First-principles data

Compound, Symmetry, System, Method, Maximum host-atom displacement [Å]
Hf3Ge2, P4/mbm, "neutral B interstitial, 30-atom cell", GGA-PBE, 0.367
ScInSiGeO7, P1, "neutral H interstitial, 33-atom cell", GGA-PBEsol, 0.746
LaPt5, P6/mmm, "neutral boron in an interstitial position, supercell size: 36 atoms", r²SCAN, 0.872
Li5VP2O9, I4/mcm, "neutral interstitial lithium, supercell size: 34 atoms", GGA-PBE, 0.302